{"compound": "monoclinic HfNb2MoC4", "space_group": "#12", "system": "(010) face, 7.9 Å thick film", "method": "optPBE-vdW", "density of states within about 0.2 eV of the Fermi level [states/eV per atom]": 0.533}
{"compound": "orthorhombic NaIO3", "space_group": "#62", "system": "(100) face, 6.4 Å thick film", "method": "r²SCAN", "electron affinity [eV]": 3.1}